Within DFT-r2SCAN, an O atom (bonded to 2 In and 1 Ga; to 2 In and 2 Ga without the defect; 2.66 Å from the defect) at an O vacancy holding two H (charge +2; as one H on metal and a hydroxyl; the missing O was bonded to 1 In, 1 Ga and 1 Zn; nearest metals Ga at 1.8 Å, In at 2.1 Å, Zn at 2.6 Å, Ga at 3.1 Å and Zn at 3.8 Å) in low-density non-crystalline InGaZnO$_{4}$ (mass density 4.75 g/cm³) (remark: not checked against measurements; a learned potential made the glass; without the cell's charged background, about 0.2 eV higher per unit of positive charge; with the core hole its sign may differ) is found to have an initial-state O 1s binding-energy shift (relative to its element's mean in the defect-free film) of 0.36 eV and an initial-state O 1s binding-energy shift (relative to the same atom without the defect) of 0.01 eV.
Within r2SCAN+rVV10, the etch step (*O)3SiF + H2O(g) → (*O)2SiF(OH) + *OH (H2O breaking the Si-O back bond) on α-cristobalite SiO$_{2}$(101) with a single-silanol density of 4.9 × 10^14 cm⁻² (1.63 nm^2 surface supercell) (remark: this method missed its lab check on barriers; a higher saddle may lie on the way) is found to have an activation barrier (from the adsorbed state) of 1.70 eV, a transition-state energy (relative to the separated reactants) of 1.00 eV and a reverse barrier of 0.59 eV.